Calculated properties

Calculations on L10 NiFe [P4/mmm, #123] with PET-OMat-S (machine-learned potential) yield a bulk modulus B_0 of 172 GPa. Calculations on Si2SnGe [P-4m2] (2 + 2 superlattice) with PBEsol yield a bulk modulus B_0 of 70 GPa. Calculations on SrGeN [P4/nmm] with HSE06 yield a bulk modulus B_0 of 70 GPa. Calculations on Ba2Ag4Zn2SiGe [Pmn21] (2 + 2 superlattice) with PET-OMat-S (machine-learned potential) (remark: doubtful: it relaxed to a cell whose proportions differ from the given one's by over 8%) yield a bulk modulus B_0 of 51 GPa. With PBEsol, we obtain for NaCuMnTeSe [P3m1] (1 + 1 superlattice) a bulk modulus B_0 of 38 GPa. Calculations on CsRbCu2SSe [Cm, #8] (m/n superlattice, m = 2, n = 2) with PET-MAD-S 1.6 (machine-learned potential) yield a bulk modulus B_0 of 17 GPa. Calculations on MoWCo8Pt2 [Pmn21, #31] (m/n superlattice, m = 2, n = 2) with PET-OMat-S (machine-learned potential) yield a bulk modulus B_0 of 170 GPa. Calculations on Pt2Mg3Ag3 [R-3m, #166] (m/n superlattice, m = 1, n = 1) with PBEsol yield a bulk modulus B_0 of 116 GPa. Calculations on Ni8N [Fm-3m, #225] with SevenNet-l3i5 (machine-learned potential) yield a bulk modulus B_0 of 259 GPa. Calculations on CdTiAl2 [P4/mmm] with r2SCAN yield a bulk modulus B_0 of 106 GPa. Calculations on MoIr2Ga [P4/mmm, #123] with PET-OMat-S (machine-learned potential) yield a bulk modulus B_0 of 252 GPa. Calculations on Pd4NiCu3 [P4/mmm, #123] with PBEsol yield a bulk modulus B_0 of 190 GPa.